Simulation summary

* CeTe (Fm-3m): DFT-r2SCAN ΔH<sub>f</sub> -1.72 eV per atom; vs experimental value: formation enthalpy -336 kJ/mol (calorimetry)
* Pt<sub>5</sub>Ge (C2/m): DFT-r2SCAN ΔH<sub>f</sub> -0.20 eV per atom
* V<sub>2</sub>B (I4/m): DFT-r2SCAN ΔH<sub>f</sub> -0.61 eV per atom
* Bi4CdTe7 (P-3m1): HSE06+D3 ΔH<sub>f</sub> -0.29 eV per atom
* Mn<sub>3</sub>GeC (Pm-3m): DFT-r2SCAN ΔH<sub>f</sub> 0.14 eV per atom
* HfCoGa (P-62m): DFT-r2SCAN ΔH<sub>f</sub> -0.51 eV per atom
* Zr<sub>2</sub>CS MAX phase: DFT-PBEsol ΔH<sub>f</sub> -1.49 eV per atom
* RbGd2CuSe4 (Cmcm): DFT-r2SCAN ΔH<sub>f</sub> -1.74 eV per atom